VSnO2(11-20) surface in R-3m, no. 166, 4.6 Å thin film by HSE03 → maximum site-projected spin moment 1.694 μB
IrIn3 in Pnma, (110) surface, 8.3 Å film by DFT-PBEsol → average DOS within approximately ±0.2 eV of the Fermi level 0.419 states/eV per atom
TaVO5(100) surface in P4/n, no. 85, 10.2 Å thin film by MS1 (remark: doubtful: the cell's symmetry or starting geometry may have kept it from a lower structure) → conduction band minimum below the vacuum level 5.64 eV
Ir2ZnGa in P4/mmm, no. 123 by DFT-PBEsol → elastic stiffness coefficient c13 183.6 GPa, elastic stiffness coefficient c33 357.2 GPa, elastic stiffness coefficient c44 119.5 GPa, Poisson's ratio (Hill) 0.309, longitudinal sound velocity vl (polycrystalline) 4.922 km/s, polycrystalline shear wave velocity 2.588 km/s